Simulation summary

Within PBEsol on HSE06 geometries, the Ca_Al–Ca_Al center in wurtzite AlN in P63mc (charge +1, spin 3/2, about C1 symmetry, nucleus: Al with 4 N at 1.86 to 1.89 Å, 1.86 Å from the atom with the most spin) (remark: the ground state is unsure) is found to have a quadrupole coupling eQVzz/h of ²⁷Al of 3.41 MHz and a net spin on the atom (in its Voronoi cell) of 0.000 electrons.
Within G0W0@ωB97X-D3(BJ)//ωB97X-D3(BJ), gaseous TaF5(NCMe) (name: (acetonitrile)pentafluorotantalum) (remark: not checked against measurements) is found to have a binding energy of occupied level 7 (counted from the highest, with levels of like energy grouped) of 16.3 eV, a binding energy of occupied level 8 (counted from the highest, with levels of like energy grouped) of 16.8 eV, a binding energy of occupied level 9 (counted from the highest, with levels of like energy grouped) of 17.6 eV, a binding energy of occupied level 10 (counted from the highest, with levels of like energy grouped) of 17.6 eV, a binding energy of occupied level 11 (counted from the highest, with levels of like energy grouped) of 19.2 eV and a binding energy of occupied level 12 (counted from the highest, with levels of like energy grouped) of 26.6 eV.
Os_i in rhodium silicide (RhSi) in Pnma was studied in r²SCAN (remark: not checked against measurements; it pushes an atom of Rh off its site), where its solution energy (against bulk Os) equals 3.59 eV.
Within r2SCAN with a full core hole, an O atom (neighbours Ga at 1.80 Å (which has 6 O), Ga at 1.82 Å (4 O)) in amorphous In-Ga oxide (In:Ga = 1:5) (defect-free, quenched sample 5, 1 eV broadening, energy scale calibrated to ZnO's measured peak) (remark: such values missed their lab check; a learned potential made the glass) is found to have an onset of the O K-edge absorption (where the cross-section reaches 0.25 Mb) of 531.91 eV, a centroid of the O K-edge absorption (over 528 to 548 eV) of 538.61 eV, a peak energy of the O K-edge absorption (1st of 3 peaks) of 533.8 eV, a peak energy of the O K-edge absorption (2nd of 3 peaks) of 537.8 eV and a peak energy of the O K-edge absorption (3rd of 3 peaks) of 541.6 eV.